aqueous [WOF5(OH)]³⁻, pentagonal bipyramidal, doublet by B3LYP-D4/C-PCM with 12 explicit outer waters → d_avg(W–F) 2.054 Å, d_avg(W=O) 1.848 Å, ⟨r(W–OOH)⟩ 1.982 Å, hydrogen-bond number NHB (donor: solute, acceptor: outer waters) 0.00, number of hydrogen bonds accepted from outer-sphere water molecules 11